crystal	case	functional	remark	result
amorphous In-Ga-Zn-O (In:Ga:Zn = 1:1:4)	O atom (neighbours Zn at 1.87 Å (which has 4 O), Zn at 1.89 Å (4 O), Zn at 1.89 Å (5 O); 1.98 Å from the defect) at an O vacancy (charge +2; the missing O was bonded to 1 Ga and 3 Zn; nearest metals Zn at 1.8 Å, Zn at 2.3 Å, Zn at 2.3 Å, Ga at 2.3 Å and Ga at 3.2 Å), broadened by 1 eV, energy scale aligned to the experimental peak of ZnO	LAK with a full core hole on r2SCAN geometries	not checked against measurements; a learned potential made the glass; includes a lasting rearrangement of the glass	O K-edge absorption intensity at the top of peak 1 of 3 (as a cross section) 0.92 Mb; O K-edge XANES peak height (absolute cross section, 2nd of 3 peaks) 0.45 Mb; O K-edge XANES peak cross-section (peak 3 of 3) 0.35 Mb
amorphous InGaZnO4 (cooled at 3 K/ps)	O atom (neighbours Ga at 1.86 Å (which has 4 O), Zn at 1.98 Å (5 O), Ga at 2.09 Å (6 O), In at 2.39 Å (3 O); 3.49 Å from the defect) at an O vacancy (charge 0; the missing O was bonded to 1 In, 1 Ga and 2 Zn; nearest metals In at 1.5 Å, Ga at 1.8 Å, Zn at 2.2 Å, Zn at 2.7 Å and Ga at 3.5 Å), 1 eV broadening, energy scale calibrated to ZnO's measured peak	LAK with a full core hole on r2SCAN geometries	not checked against measurements; a learned potential made the glass; includes a lasting rearrangement of the glass	O K-edge absorption intensity at the top of peak 1 of 2 (as a cross section) 1.15 Mb; O K-edge XANES peak height (absolute cross section, 2nd of 2 peaks) 0.74 Mb
a-In-Ga-O (cation ratio In:Ga = 3:1)	O atom (neighbours Ga at 1.84 Å (which has 4 O), In at 2.10 Å (6 O), In at 2.17 Å (6 O); 2.51 Å from the defect) at an O vacancy (charge 0; the missing O was bonded to 1 In and 2 Ga; nearest metals Ga at 1.5 Å, In at 1.9 Å, Ga at 2.4 Å, Ga at 2.7 Å and Ga at 3.5 Å), broadened by 1 eV, energy scale aligned to the experimental peak of ZnO	r2SCAN with a full core hole	not checked against measurements; a learned potential made the glass	O K-edge absorption intensity at the top of peak 1 of 4 (as a cross section) 0.79 Mb; O K-edge XANES peak height (absolute cross section, 2nd of 4 peaks) 0.77 Mb; O K-edge XANES peak cross-section (peak 3 of 4) 0.86 Mb; O K-edge absorption cross section at the 4th of 4 peaks 0.44 Mb
amorphous In-Ga-Zn-O (In:Ga:Zn = 4:2:3)	O atom (neighbours In at 2.05 Å (which has 5 O), In at 2.10 Å (5 O), In at 2.11 Å (6 O)), undefected host, quenched structure no. 2, broadening width 1 eV, energies corrected to reproduce the experimental peak in ZnO	LAK with a full core hole on r2SCAN geometries	not checked against measurements; a learned potential made the glass	O K-edge absorption intensity at the top of peak 1 of 2 (as a cross section) 1.01 Mb; O K-edge XANES peak height (absolute cross section, 2nd of 2 peaks) 0.68 Mb
amorphous Ga$_2$O$_3$	O atom (of a hydroxyl; neighbours Ga at 1.88 Å (which has 4 O), Ga at 1.99 Å (5 O); H at 0.983 Å; 0.98 Å from the defect) at interstitial H (charge +1; as a hydroxyl; nearest metals Ga at 2.4 Å, Ga at 2.5 Å, Ga at 2.7 Å, Ga at 3.1 Å and Ga at 3.3 Å), broadened by 1 eV, energy scale aligned to the experimental peak of ZnO	LAK with a full core hole on r2SCAN geometries	not checked against measurements; a learned potential made the glass; includes a lasting rearrangement of the glass	O K-edge absorption intensity at the top of peak 1 of 3 (as a cross section) 1.60 Mb; O K-edge XANES peak height (absolute cross section, 2nd of 3 peaks) 0.98 Mb; O K-edge XANES peak cross-section (peak 3 of 3) 0.80 Mb
amorphous In-Ga-Zn oxide (In:Ga:Zn = 3:1:1)	O atom (neighbours Ga at 1.87 Å (which has 5 O), In at 2.13 Å (5 O), In at 2.16 Å (6 O), In at 2.51 Å (6 O)), defect-free, quenched sample 2, 1 eV broadening, energy scale calibrated to ZnO's measured peak	r2SCAN with half a core hole	not checked against measurements; a learned potential made the glass	O K-edge absorption intensity at the top of peak 1 of 4 (as a cross section) 1.08 Mb; O K-edge XANES peak height (absolute cross section, 2nd of 4 peaks) 0.99 Mb; O K-edge XANES peak cross-section (peak 3 of 4) 0.95 Mb; O K-edge absorption cross section at the 4th of 4 peaks 0.42 Mb
amorphous In-Ga-Zn-O (In:Ga:Zn = 4:1:1)	O atom (neighbours Ga at 2.05 Å (which has 5 O), In at 2.11 Å (5 O), In at 2.24 Å (6 O), In at 2.29 Å (6 O)), undefected host, quenched structure no. 1, broadening width 1 eV, energies corrected to reproduce the experimental peak in ZnO	LAK with a full core hole on r2SCAN geometries	not checked against measurements; a learned potential made the glass	O K-edge absorption intensity at the top of peak 1 of 2 (as a cross section) 1.12 Mb; O K-edge XANES peak height (absolute cross section, 2nd of 2 peaks) 0.74 Mb
amorphous In-Ga-Zn oxide (In:Ga:Zn = 2:1:2)	O atom (of a hydroxyl; neighbours Zn at 2.11 Å (which has 4 O), In at 2.28 Å (5 O), In at 2.48 Å (5 O); H at 0.982 Å; 0.98 Å from the defect) at interstitial H (charge +1; as a hydroxyl; nearest metals In at 2.5 Å, Zn at 2.7 Å, In at 2.8 Å, Ga at 2.9 Å and In at 3.1 Å), 1 eV broadening, energy scale calibrated to ZnO's measured peak	r2SCAN with half a core hole	not checked against measurements; a learned potential made the glass	O K-edge absorption intensity at the top of peak 1 of 5 (as a cross section) 0.82 Mb; O K-edge XANES peak height (absolute cross section, 2nd of 5 peaks) 0.88 Mb; O K-edge XANES peak cross-section (peak 3 of 5) 1.34 Mb; O K-edge absorption cross section at the 4th of 5 peaks 0.55 Mb; O K-edge absorption cross section at the 5th of 5 peaks 0.48 Mb
amorphous In-Ga-Zn oxide (In:Ga:Zn = 5:1:3)	O atom (neighbours Ga at 1.85 Å (which has 4 O), In at 2.06 Å (4 O), In at 2.14 Å (5 O); 2.52 Å from the defect) at an O vacancy (charge 0; the missing O was bonded to 4 In; nearest metals In at 1.8 Å, In at 2.2 Å, In at 2.3 Å, In at 2.5 Å and In at 3.7 Å), 1 eV broadening, energy scale calibrated to ZnO's measured peak	r2SCAN with a full core hole	not checked against measurements; a learned potential made the glass	O K-edge absorption intensity at the top of peak 1 of 3 (as a cross section) 0.87 Mb; O K-edge XANES peak height (absolute cross section, 2nd of 3 peaks) 0.62 Mb; O K-edge XANES peak cross-section (peak 3 of 3) 0.43 Mb
amorphous In-Ga-Zn-O (In:Ga:Zn = 10:1:1)	O atom (neighbours In at 2.08 Å (which has 5 O), In at 2.20 Å (5 O), In at 2.27 Å (6 O)), undefected host, quenched structure no. 1, broadening width 1 eV, energies corrected to reproduce the experimental peak in ZnO	LAK with a full core hole on r2SCAN geometries	not checked against measurements; a learned potential made the glass	O K-edge absorption intensity at the top of peak 1 of 4 (as a cross section) 1.05 Mb; O K-edge XANES peak height (absolute cross section, 2nd of 4 peaks) 0.62 Mb; O K-edge XANES peak cross-section (peak 3 of 4) 0.44 Mb; O K-edge absorption cross section at the 4th of 4 peaks 0.37 Mb
amorphous In-Ga-Zn oxide (In:Ga:Zn = 2:1:1)	O atom (of a hydroxyl; neighbours Zn at 2.01 Å (which has 4 O), In at 2.29 Å (6 O), In at 2.40 Å (5 O); H at 0.993 Å; 0.99 Å from the defect) at interstitial H (charge +1; as a hydroxyl; nearest metals Zn at 2.3 Å, Zn at 2.3 Å, In at 2.6 Å, Ga at 2.8 Å and In at 3.0 Å), 1 eV broadening, energy scale calibrated to ZnO's measured peak	r2SCAN with half a core hole	not checked against measurements; a learned potential made the glass	O K-edge absorption intensity at the top of peak 1 of 2 (as a cross section) 0.89 Mb; O K-edge XANES peak height (absolute cross section, 2nd of 2 peaks) 1.43 Mb
amorphous In-Ga-Zn-O (In:Ga:Zn = 5:1:6)	O atom (neighbours Ga at 1.91 Å (which has 4 O), Zn at 2.01 Å (4 O), In at 2.26 Å (5 O), In at 2.28 Å (5 O); 2.14 Å from the defect) at an O vacancy (charge +2; the missing O was bonded to 1 In, 1 Ga and 2 Zn; nearest metals Zn at 2.0 Å, Ga at 2.1 Å, In at 2.3 Å, Zn at 2.8 Å and Zn at 3.0 Å), broadened by 1 eV, energy scale aligned to the experimental peak of ZnO	r2SCAN with a full core hole	not checked against measurements; a learned potential made the glass	O K-edge absorption intensity at the top of peak 1 of 2 (as a cross section) 1.12 Mb; O K-edge XANES peak height (absolute cross section, 2nd of 2 peaks) 0.72 Mb